Task: estimate the r2SCAN result for stannite Cu2HgS4Sn (-1.5% biaxial strain in the (001) plane).
Answer: softest optical mode frequency at q = 0 (negative if unstable) 44.33 cm^-1

Task: estimate the MACE-MPA-0 (machine-learned potential) result for Fe2CoMn2Ni (space group P4mm).
Answer: softest optical mode frequency at q = 0 (negative if unstable) 100.3 cm^-1

Q: What does r2SCAN give for CaLaPd2As2 (space group P-3m1) (+3.6% uniaxial strain along [11-20], other dimensions held)?
A: The softest optical mode frequency at q = 0 (negative if unstable) is 61.91 cm^-1.

Task: estimate the PBEsol result for AgCuGePbS3Se (space group #1).
Answer: softest optical mode frequency at q = 0 (negative if unstable) 35.81 cm^-1, average high-frequency dielectric constant 10.58 and polarization-averaged long-wavelength refractive index 3.252

Task: estimate the HISS result for Zn3SeC3 (space group P-6m2).
Answer: softest optical mode frequency at q = 0 (negative if unstable) -511.0 cm^-1

Q: What does PBEsol0 give for CrF6Sb (space group #148) (on the lattice of MoSbF6) (remark: doubtful: it relaxed to a cell whose proportions differ from the given one's by over 8%)?
A: The softest optical mode frequency at q = 0 (negative if unstable) is 50.03 cm^-1.

Q: What does r2SCAN give for SnGeSi (space group P-3m1) (+1.8% shear strain between [11-20] and [1-100])?
A: The softest optical mode frequency at q = 0 (negative if unstable) is 43.85 cm^-1.

Q: What does PBEsol give for PdSb2 (space group Pnnm) (+1.2% uniaxial strain along [010])?
A: The softest optical mode frequency at q = 0 (negative if unstable) is 68.92 cm^-1.

Q: What does r2SCAN give for pyrite-type CdO2 (-3.6% biaxial strain in the (110) plane, other dimensions held)?
A: The softest optical mode frequency at q = 0 (negative if unstable) is 66.27 cm^-1, the average high-frequency dielectric constant is 3.856 and the polarization-averaged long-wavelength refractive index is 1.964.

Task: estimate the r2SCAN result for GaN4Sc2Y (space group #65) (-0.8% biaxial strain in the (001) plane).
Answer: softest optical mode frequency at q = 0 (negative if unstable) 79.10 cm^-1

Q: What does PBEsol give for C4MoSi2Ti (space group #156) (at 12 GPa)?
A: The softest optical mode frequency at q = 0 (negative if unstable) is 69.42 cm^-1.

Q: What does optPBE-vdW give for AgHfPdRh (space group #47)?
A: The softest optical mode frequency at q = 0 (negative if unstable) is 96.32 cm^-1.

Task: estimate the HSE06 result for Al5AsSb4 (space group #160) (+0.75% shear strain between [0001] and [11-20]).
Answer: softest optical mode frequency at q = 0 (negative if unstable) 40.96 cm^-1

Task: estimate the HISS result for CuGeY (space group #186).
Answer: softest optical mode frequency at q = 0 (negative if unstable) 47.08 cm^-1

Q: What does HSE06 give for delafossite AgGaO2 (space group #166) (+1% uniaxial strain along [11-20])?
A: The softest optical mode frequency at q = 0 (negative if unstable) is 81.61 cm^-1.

Q: What does MACE-MPA-0 (machine-learned potential) give for GeSiTi2W2 (space group #99)?
A: The softest optical mode frequency at q = 0 (negative if unstable) is 120.7 cm^-1.

Q: What does r2SCAN give for C6GeSi5 (space group #115)?
A: The softest optical mode frequency at q = 0 (negative if unstable) is 170.8 cm^-1, the directionally averaged lattice thermal conductivity κL at room temperature is 203.3 W/(m·K), the lattice thermal conductivity perpendicular to the c axis at room temperature is 245.4 W/(m·K) and the isotopically pure lattice thermal conductivity κ_pure at room temperature, averaged over x, y and z is 256.7 W/(m·K).

Task: estimate the PBEsol result for AsAuCa2 (space group #225).
Answer: softest optical mode frequency at q = 0 (negative if unstable) 63.74 cm^-1

Q: What does r2SCAN give for ClILi2 (space group #122) (+3% biaxial strain in the (001) plane, other dimensions held)?
A: The softest optical mode frequency at q = 0 (negative if unstable) is 60.71 cm^-1, the average high-frequency dielectric constant is 2.729, the polarization-averaged long-wavelength refractive index is 1.652 and the birefringence n∥ − n⊥ relative to the optic axis is 0.004.

Task: estimate the HSE03 result for Au4BaPt2 (space group #139).
Answer: softest optical mode frequency at q = 0 (negative if unstable) 44.00 cm^-1

Task: estimate the SevenNet-l3i5 (machine-learned potential) result for HgMg3S4 (space group #65) (+5.4% shear strain between [100] and [010]).
Answer: softest optical mode frequency at q = 0 (negative if unstable) 56.82 cm^-1

Q: What does r2SCAN give for AlBeScSe4 (space group #82)?
A: The softest optical mode frequency at q = 0 (negative if unstable) is 76.16 cm^-1, the average high-frequency dielectric constant is 5.626, the polarization-averaged long-wavelength refractive index is 2.372 and the birefringence n∥ − n⊥ relative to the optic axis is -0.053.

Task: estimate the MACE-MPA-0 (machine-learned potential) result for AgCuTi4 (space group #123) (on the lattice of Ti4AuAg).
Answer: softest optical mode frequency at q = 0 (negative if unstable) 69.02 cm^-1

Q: What does PBEsol give for RbBe4As3 (space group P4/mmm)?
A: The softest optical mode frequency at q = 0 (negative if unstable) is 64.58 cm^-1.

Q: What does SevenNet-0 (machine-learned potential) give for InPO4 (space group I-4)?
A: The softest optical mode frequency at q = 0 (negative if unstable) is 97.73 cm^-1.

Q: What does r2SCAN give for AgF6KTi (space group #149)?
A: The softest optical mode frequency at q = 0 (negative if unstable) is -28.71 cm^-1, the average high-frequency dielectric constant is 2.219, the polarization-averaged long-wavelength refractive index is 1.490 and the birefringence n∥ − n⊥ relative to the optic axis is -0.102.

Q: What does PBEsol give for Ba2Bi2O2S3 (space group #12)?
A: The softest optical mode frequency at q = 0 (negative if unstable) is 49.20 cm^-1, the average high-frequency dielectric constant is 7.906 and the polarization-averaged long-wavelength refractive index is 2.812.

Task: estimate the rVV10 result for MoS3Se5W3 (space group #156) (+1% biaxial strain in the (0001) plane).
Answer: softest optical mode frequency at q = 0 (negative if unstable) 15.25 cm^-1

Task: estimate the r2SCAN result for Cu3Ta (space group #221) (on the lattice of VCu3).
Answer: softest optical mode frequency at q = 0 (negative if unstable) 128.7 cm^-1

Task: estimate the MACE-MPA-0 (machine-learned potential) result for AuO3Se (space group #11) (remark: doubtful: it relaxed to a cell whose proportions differ from the given one's by over 8%).
Answer: softest optical mode frequency at q = 0 (negative if unstable) -174.3 cm^-1

Task: estimate the rVV10 result for Ge3S2Se3Te (space group #156) (on the lattice of Hf3S2Se3Te).
Answer: softest optical mode frequency at q = 0 (negative if unstable) -34.28 cm^-1

Q: What does r2SCAN give for AgInO8Te2 (space group #12) (-1.5% biaxial strain in the (001) plane)?
A: The softest optical mode frequency at q = 0 (negative if unstable) is 51.40 cm^-1.